First-principles data

TaMo2S3Se3 in Cm; rVV10; heat of formation -0.84 eV atom⁻¹
MgZr₄InC₂ (magnesium zirconium indium carbide) in P-6m2; r2SCAN meta-GGA; heat of formation -0.72 eV atom⁻¹